crystal & symmetry & functional & result \\
\hline
plumboselite (Pb$_3$O$_2$(SeO$_3$)) & No. 36 & r2SCAN, static, by perturbation theory & maximum co-polarised NLO coefficient d in the static limit 9.11 pm/V; static powder d$_{eff}$ 5.54 pm/V \\
hexagonal Ba$_2$(NO$_3$)(OH)$_3$ & No. 189 & r2SCAN, static, by perturbation theory & maximum co-polarised NLO coefficient d in the static limit 0.16 pm/V; static powder d$_{eff}$ 0.11 pm/V \\
monoclinic Ag$_2$Al$_2$Te$_3$S & No. 5 & r2SCAN, static, by perturbation theory & maximum co-polarised NLO coefficient d in the static limit 37.24 pm/V; static powder d$_{eff}$ 23.59 pm/V \\
monoclinic HBO$_2$ & No. 4 & r2SCAN, static, by perturbation theory & maximum co-polarised NLO coefficient d in the static limit 1.71 pm/V \\
hexagonal KSnP & No. 186 & r2SCAN, static, by perturbation theory & maximum co-polarised NLO coefficient d in the static limit 20.40 pm/V; static powder d$_{eff}$ 12.19 pm/V \\